crystal	space group	system	theory	remark	result
magnetite (Fe3O4)	Fd-3m	C substituting for O, 1 in 16	r2SCAN meta-GGA	-	near-Fermi-level density of states (DOS, window half-width ≈ 0.4 eV) 0.422 states/eV per atom; electron spin polarization in an energy window around EF -98.25 %; cell spin magnetic moment 52 μB; max. atomic spin moment ms 3.985 μB
Y₄Cu₃Zn	#123	-	r2SCAN+rVV10	-	mean atomic volume 20.9 Å³/atom
GaAl₄P₄As	#160	neutral Ga antisite on the As site, simulation box of 70 atoms	HSE06 hybrid DFT	-	calculated maximum bandgap in the neighbourhood of the Fermi energy 0.771 eV; calculated gap between the highest occupied and lowest unoccupied levels 0.000 eV
InGa₆AlN₈	#156	neutral vacancy on the N sublattice (site 7 of 8), supercell size: 48 atoms, reference: pure elements	PET-OMat-S (machine-learned potential)	-	defect formation enthalpy ΔHf 2.79 eV
VCr3	Cmcm	(001) surface, 4.0 Å film	optPBE-vdW	-	work function 4.73 eV
Sr3Zn3Cd2InGa6	C2	-	r2SCAN meta-GGA	-	near-Fermi-level density of states (DOS, window half-width ≈ 0.4 eV) 0.317 states/eV per atom
CaO2	C2/c	(010) surface, 3.5 Å film	HISS	doubtful: it includes the strain energy of another functional's geometry	surface energy 1.02 J m-2
VCo₃Ga₂	#123	-	r2SCAN meta-GGA	-	calculated bandgap 0.00 eV